Computed values

With DFT (r2SCAN), we obtain for MnFeS₂ (I4̄2d) an enthalpy of formation of -0.8 eV atom⁻¹. With DFT (r2SCAN), we obtain for CaNi₃Cu₂ (P6/mmm) an enthalpy of formation of -0.1 eV atom⁻¹. With DFT (PBE), we obtain for K2PtS2 (Immm) an enthalpy of formation of -1.0 eV atom⁻¹. With HSE06+D3, we obtain for Rb₄BiBr₃ (P2₁/m) an enthalpy of formation of -1.5 eV atom⁻¹. With DFT (r2SCAN), we obtain for V₃Ni₂Al₁₃ (I4/mmm) an enthalpy of formation of -0.3 eV atom⁻¹. With DFT (r2SCAN), we obtain for V₃Sn₂Se₂ (R3̄m) (no spin) an enthalpy of formation of -0.4 eV atom⁻¹. Calculations on CeNi₃B₂ (P6/mmm) with DFT (r2SCAN) yield an enthalpy of formation of -0.4 eV atom⁻¹. Calculations on Cr₂RhPt₅ (I4/mmm) with DFT (PBE) yield an enthalpy of formation of -0.2 eV atom⁻¹. With r2SCAN+rVV10, we obtain for layered LiVO2 (R-3m) an enthalpy of formation of -2.6 eV atom⁻¹. Calculations on face-centered cubic Rb with DFT (r2SCAN) yield an enthalpy of formation of 0.0 eV atom⁻¹. With DFT (PBE), we obtain for NaW₂CN₂ (P6₃/mmc) an enthalpy of formation of -0.3 eV atom⁻¹. With DFT (r2SCAN), we obtain for Ti₂FeCu₃Ga₂ (Pn3̄m) an enthalpy of formation of -0.3 eV atom⁻¹. With r2SCAN+U+rVV10, we obtain for Rb₃Mn₂F₉ (C2) an enthalpy of formation of -3.0 eV atom⁻¹. Calculations on LuNiO₃ (R3) with r2SCAN+U yield an enthalpy of formation of -2.4 eV atom⁻¹. Calculations on CuBS₃ (P2₁/c) with DFT (r2SCAN) yield an enthalpy of formation of -0.3 eV atom⁻¹. Calculations on CsVF₆ (R3̄) with DFT (r2SCAN) yield an enthalpy of formation of -3.1 eV atom⁻¹.